Task: estimate the PBEsol result for a NpOS(100) slab (No. 129) (film 3.7 angstroms in thickness) (remark: doubtful).
Answer: calculated bandgap energy 0.00 eV